Computed values

formula & space group & system & theory & remark & result \\
\hline
A15 trivanadium silicide & - & -0.5% [110] uniaxial strain & CHGNet 0.3.0 (machine-learned potential) & - & E(ε) − E(0) 0.097 meV/atom; uniaxial stress (tension positive) -0.838 GPa \\
ZnHg$_{4}$SeTe$_{4}$ & R3m & ε = +1% along [0001], all other strain components zero & GAM & doubtful: the differences between the cells may be largely numerical noise or rounding & E(ε) − E(0) 0.407 meV/atom \\
Ni$_{4}$PtPdB$_{2}$ & Amm2 & +1.6% biaxial (001) strain at constant perpendicular cell length & PET-OMat-S (machine-learned potential) & - & E(ε) − E(0) 7.469 meV/atom; direction-averaged in-plane stress σ$_{ip}$ (positive for tension) 6.794 GPa \\
C40 chromium disilicide & P6$_{2}$22 & (0001) plane strained biaxially by +1.5% & WC & - & E(ε) − E(0) 6.604 meV/atom; direction-averaged in-plane stress σ$_{ip}$ (positive for tension) 6.019 GPa \\
FeCrSr$_{4}$O$_{6}$ & C2/m & -1.6% [001] uniaxial strain & PBEsol & doubtful & E(ε) − E(0) 2.441 meV/atom; uniaxial stress (tension positive) -3.218 GPa \\
Bi$_{3}$SbSe$_{2}$Te$_{4}$ & Pm & (010) plane strained biaxially by +1% & rev-vdW-DF2 & - & E(ε) − E(0) 1.225 meV/atom; direction-averaged in-plane stress σ$_{ip}$ (positive for tension) 0.602 GPa \\
tungsten monocarbide (WC) & P4/nmm & (100) plane strained biaxially by +0.75% & PET-OMAD-S (machine-learned potential) & - & E(ε) − E(0) 2.099 meV/atom; direction-averaged in-plane stress σ$_{ip}$ (positive for tension) 4.398 GPa \\
Ni$_{2}$PdPtFe$_{6}$ & P4mm & (001) plane strained biaxially by -3% & MACE-MPA-0 (machine-learned potential) & - & E(ε) − E(0) 6.090 meV/atom; direction-averaged in-plane stress σ$_{ip}$ (positive for tension) -3.106 GPa \\